Compound & Symmetry & System & Functional & Remark & Result & lab value \\
\hline
In₂GaN₃ & Cm & -1.2% uniaxial strain along [001] & PET-MAD-S 1.6+D3(BJ) (machine-learned potential) & - & atomic volume 13.9 Å3/atom & - \\
CrHfN₂ & P4/mmm & - & SevenNet-l3i5 (machine-learned potential) & - & atomic volume 10.6 Å3/atom & - \\
TaWTe₄ & - & 2D form & GGA-PBE & - & work function φ 4.88 eV & - \\
Ba₂Ti₂Fe₂As₄O & I4/mmm & +3.6% biaxial strain in the (001) plane & GGA-PBEsol & doubtful & D(E) averaged from about 0.4 eV below to about 0.4 eV above EF 0.765 states/eV per atom & - \\
Pb2HfZrO6 & P4/mmm & at 4 GPa & DFT-LDA & without LO-TO splitting & highest Γ-point phonon frequency 817 cm^-1 & - \\
titanium dioxide & P4₂/mnm & on the lattice of SnO2 & r2SCAN meta-GGA & - & G_Hill 84.73 GPa; isotropic Young's modulus in the Voigt–Reuss–Hill (VRH) scheme 200.2 GPa; C11 157.8 GPa; C12 37.98 GPa; C13 87.39 GPa & unstrained TiO2 (rutile, P42/mnm): shear modulus 115 GPa (isotropic average), Young's modulus 283 GPa (ceramic), C11 273 GPa (single crystal, 293 K), C12 178 GPa (single crystal, 298 K, adiabatic), C13 149.57 GPa (single crystal, 298 K) \\
Eu2Co12Si7 & P-6 & - & PBE+U & - & calculated Eg sampled on the k-grid (possibly larger than the full-zone gap, set to 0 when less than 0.1 eV) 0.00 eV & - \\
Sb2AlP2As & Cm & on the lattice of Sb2GaP2As & PBE+D3(BJ) & doubtful: the gap is so narrow that the bands may be inverted & electron effective mass m* 0.35 m0 & - \\
FeCoNi₂ & Pmm2 & - & EAM (force field) & without LO-TO splitting & highest Γ-point phonon frequency 311 cm^-1 & - \\
Y2Sc3N5 & C2/m & -1.5% uniaxial strain along [100] & GGA-PBEsol & - & strain energy 3.134 meV per atom; uniaxial tensile stress (negative in compression) -5.096 GPa & - \\
ferruccite (sodium tetrafluoroborate) & Cmcm & +1% biaxial strain in the (100) plane, other dimensions held & HSE06@PBE & - & calculated Eg (direct) 10.45 eV & - \\
SnGe4SiN8 & R3m & - & PET-OMAD-S (machine-learned potential) & - & C44 131.6 GPa; νH 0.225; calculated Vickers hardness (empirical relation) 23.59 GPa; isotropic aggregate VP 8.299 km/s; S-wave velocity of the polycrystalline material 4.946 km/s; elastic Debye temperature θD 751.5 K & - \\
Gd2CuO4 & I4/mmm & - & GGA-PBEsol & - & maximum atom-resolved spin moment 6.772 Bohr magnetons & - \\
Bi₂MnO₂F₅ & P1̄ & - & r2SCAN meta-GGA & - & calculated Eg sampled on the k-grid (possibly larger than the full-zone gap, set to 0 when less than 0.1 eV) 0.90 eV & - \\
ZnMn₂Se₄ & Fd3̄m & -1.5% biaxial strain in the (001) plane, other dimensions held & GGA-PBEsol & - & magnetic moment per atom 1.00 μB per atom & - \\
TiTaSiGe & Pmmm & +2% biaxial strain in the (001) plane, other dimensions held & TPSS & - & D(E) averaged from about 0.2 eV below to about 0.2 eV above EF 0.485 states/eV per atom & - \\